| Formula | Space group | System | Functional | Strain energy per atom [meV atom⁻¹] | Mean biaxial stress (tension positive) [GPa] |
|---|---|---|---|---|---|
| In2Ga3As2Sb3 | R3m | +1% biaxial strain in the (10-10) plane | HSE06 | 2.044 | 1.092 |